Q: What does DFT (r2SCAN) give for AlGe3Ir4La2 in P-4m2?
A: The intensity reflection coefficient at 450 nm is 44 %, the intensity reflection coefficient at 550 nm is 48 %, the intensity reflection coefficient at 633 nm is 48 % and the intensity reflection coefficient at 650 nm is 49 %.